Simulation summary

With HSE, we obtain for ZrScGe$_{2}$As$_{2}$ (space group #99) a calculated band gap of 0.00 eV. With HSEsol, we obtain for Ga$_{3}$Zn$_{3}$Ti (space group #166) a calculated band gap of 0.00 eV.